At the DFT-r2SCAN level, a Ga atom (with a share of the trapped electrons; neighbours O at 1.90, 1.91 and 2.06 Å; nearest metal Zn at 2.50 Å; 1.68 Å from the defect) at an O vacancy (charge 0; the missing O was bonded to 2 Ga and 1 Zn; nearest metals Zn at 1.4 Å, Ga at 1.7 Å, Ga at 2.8 Å, Ga at 3.6 Å and In at 3.7 Å) in low-density amorphous InGaZnO4 (5.24 g/cm³) (remark: such values missed their lab check; a learned potential made the glass) shows a ⁷¹Ga quadrupole coupling C_Q (eQV_zz/h) of -30.8 MHz and an asymmetry ηQ of the quadrupole coupling tensor of 0.60.